First-principles data

Compound  Case  Method  Remark  O 1s binding energy shift without final-state effects, relative to the O average in the defect-free film [eV]  Initial-state contribution to the O 1s binding energy shift, referenced to the same atom with no defect present [eV]
amorphous InGaZnO4  O atom (bonded to 1 In, 1 Ga and 2 Zn; 2.91 Å from the defect) at an O vacancy holding one H (charge -1; as H on metal; the missing O was bonded to 1 In and 3 Zn; nearest metals In at 1.4 Å, Zn at 2.2 Å, Zn at 2.4 Å, Zn at 3.0 Å and In at 3.2 Å)  DFT-r2SCAN  not checked against measurements; a learned potential made the glass; metals trap two of the electrons, and in HSE06 such forms are almost never as stable as charge +1; includes a lasting rearrangement of the glass; without the cell's charged background, about 0.2 eV higher per unit of positive charge; with the core hole its sign may differ  0.19  0.06
amorphous Ga2O3  O atom (bonded to 3 Ga; 3.71 Å from the defect) at interstitial H (charge +1; as a hydroxyl; nearest metals Ga at 2.4 Å, Ga at 2.5 Å, Ga at 2.6 Å, Ga at 2.6 Å and Ga at 2.7 Å)  DFT-r2SCAN  not checked against measurements; a learned potential made the glass; without the cell's charged background, about 0.2 eV higher per unit of positive charge; with the core hole its sign may differ  0.20  0.13
amorphous In-Ga mixed oxide with a molar In-to-Ga ratio of 1:1  O atom (bonded to 2 In and 1 Ga; to 1 In and 2 Ga without the defect; 2.72 Å from the defect) at an O vacancy (charge +2; the missing O was bonded to 1 In and 2 Ga; nearest metals In at 2.1 Å, Ga at 2.2 Å, Ga at 2.3 Å, Ga at 2.7 Å and Ga at 3.2 Å)  DFT-r2SCAN  not checked against measurements; a learned potential made the glass; includes a lasting rearrangement of the glass; without the cell's charged background, about 0.2 eV higher per unit of positive charge; with the core hole its sign may differ  0.45  0.03
amorphous In-Ga-Zn-O (In:Ga:Zn = 1:3:2)  O atom (bonded to 2 Ga and 1 Zn; 3.00 Å from the defect) at interstitial H (charge -1; as H on metal; nearest metals Ga at 1.5 Å, Zn at 2.5 Å, In at 2.5 Å, Ga at 3.0 Å and Zn at 3.4 Å)  DFT-r2SCAN  not checked against measurements; a learned potential made the glass; usually not the lowest form at this charge; without the cell's charged background, about 0.2 eV higher per unit of positive charge; with the core hole its sign may differ  -0.24  -0.08
amorphous In-Ga-Zn-O (In:Ga:Zn = 2:1:1)  O atom (bonded to 2 In and 2 Zn; 3.09 Å from the defect) at an O vacancy holding one H (charge -1; as H on metal; the missing O was bonded to 2 In and 1 Ga; nearest metals In at 1.9 Å, Ga at 2.1 Å, In at 2.3 Å, Zn at 2.7 Å and Zn at 3.2 Å)  DFT-r2SCAN  not checked against measurements; a learned potential made the glass; it may ionize in a larger cell; metals trap two of the electrons, and in HSE06 such forms are almost never as stable as charge +1; without the cell's charged background, about 0.2 eV higher per unit of positive charge; with the core hole its sign may differ  0.25  0.20